First-principles data

compound, symmetry, case, observed, theory, remark, result
SnO2, P-3m1, "sheet, 3 layers", SnO2 (P42/mnm): electron affinity 4.3 eV, r²SCAN+D3(BJ), -, conduction band minimum below the vacuum level 6.05 eV
HfTa₂NbC₄, Cmmm, "neutral Ta-on-Nb antisite defect, periodic cell with 32 atoms", -, PBE, -, electronic DOS in a window of about ±0.4 eV centered on the Fermi energy 0.304 states/eV per atom
MgZn₃O₄, Pm, "neutral vacancy on the Zn sublattice (site 3 of 3), periodic cell with 32 atoms", -, PBE, -, cell spin magnetic moment 1.997 Bohr magnetons; maximum local spin moment 0.254 Bohr magnetons
HfCoNiSi₂, C2/m, "Ga replacing Si (next to 3 Co, 1 Ni and 1 Si), 1 of 12 replaced", -, r²SCAN, -, substitution energy 1.08 eV
fluorite-type LuH₂, Fm3̄m, "neutral vacancy on the H sublattice, periodic cell with 24 atoms", -, r²SCAN, -, electronic DOS in a window of about ±0.4 eV centered on the Fermi energy 0.216 states/eV per atom
α-MgH2, P42/mnm, "Ga substituting for Mg, 1 in 16", -, r²SCAN, "doubtful: the moment doesn't fit the electron count, so bands are partly filled on this k-mesh", calculated largest gap near E_F 3.045 eV; calculated ε(lowest unoccupied) − ε(highest occupied) 0.000 eV
In₂Ga₂S₃Se, P3m1, "neutral vacancy on the In sublattice (next to 1 Ga and 3 Se), periodic cell with 32 atoms", -, PBE+D3(BJ), "doubtful: the moment doesn't fit the electron count, so bands are partly filled on this k-mesh", cell spin magnetic moment 0.686 Bohr magnetons; maximum local spin moment 0.141 Bohr magnetons
TaCo₂Al(110) surface, P4/mmm, slab thickness = 5.9 Å, -, PBEsol, -, calculated bandgap energy 0.00 eV
GaAl7, Cmmm, "Zn substituting for Ga, 1 in 4", -, PBEsol, -, substitution energy 0.06 eV
CaBe₂CS, P3m1, -, -, PET-OMat-S (machine-learned potential), -, VRH shear modulus G 69.51 GPa; Hill Young's modulus E_H 166.9 GPa; C11 195.9 GPa; C12 44.65 GPa; C13 39.94 GPa; C33 194.3 GPa
BiTeI, P3m1, "sheet, 1 layer", -, PBE+D3(BJ), doubtful, IP 5.91 eV
Si5GeN8, Pm, "C substituting for N (site 1 of 8), 1 in 16", -, mBJ, -, calculated ε(lowest unoccupied) − ε(highest occupied) 2.364 eV
Hf5TiN6, P-3m1, -, -, RPBE, -, E_form -1.46 eV/atom
Nb₂TiMoS₈, Pm, -, -, PET-MAD-S 1.6 (machine-learned potential), doubtful: the cell and its end members may not have kept one structure, ΔE_mix vs. Pmn21 NbTiS₄ and Pmn21 NbMoS₄ 13.93 meV atom⁻¹
α-GeSe, Pnma, "sheet, 4 layers thick", -, rev-vdW-DF2, doubtful, cleavage energy E_cl 0.45 J/m2
CaF2-type NiSi₂(110) surface, -, slab thickness = 7.7 Å, NiSi2 (Fm-3m): work function 5.03 eV, PBE, -, vacuum work function 4.60 eV
Ta2Ga3, P4/m, "(100) surface, 22.1 Å film", -, PBEsol, -, γ_surf 1.74 J/m2
cubic diamond (C), -, "(111) surface, 10.3 Å thick hydrogen-passivated film", -, r²SCAN+rVV10, -, conduction band minimum below the vacuum level 0.55 eV
Cd₃SSe₂, P3̄m1, -, -, PBEsol, -, a-axis lattice constant 3.928 Å; unit-cell parameter c 9.646 Å; volumetric mass density 6.793 g/cc; mean nearest-neighbour distance 2.768 Å; minimum interatomic distance 2.732 Å
Sc2InAlN4, R-3m, "(11-20) surface, 6.3 Å film", -, PBEsol, -, mean nearest-neighbour distance 2.030 Å; geometric slab thickness excluding atomic radii 4.854 Å; minimum interatomic distance 1.891 Å
wurtzite AgBr(112̄0) surface, -, slab thickness = 8.7 Å, AgBr (Fm-3m): ionisation energy 6 eV (photoemission threshold), r²SCAN, -, IP 6.33 eV
SrPbZrHfO₆, I4̄, -, -, PBE, doubtful, electron effective mass 0.47 m_0
GaAlSb2, P3m1, "(11-20) surface, 8.8 Å film", -, PBE, -, IP 4.90 eV
rock-salt RbH(110) surface, Fm3̄m, slab thickness = 4.2 Å, -, PBEsol, -, conduction band minimum below the vacuum level 0.88 eV